DFT results

PbSiO3 (Pm-3m), -0.8% biaxial strain in the (111) plane by PBE (remark: without LO-TO splitting) => highest-frequency Γ mode without LO–TO splitting 548 1/cm
MgP2SnS6, sheet by PBEsol => EA 3.89 eV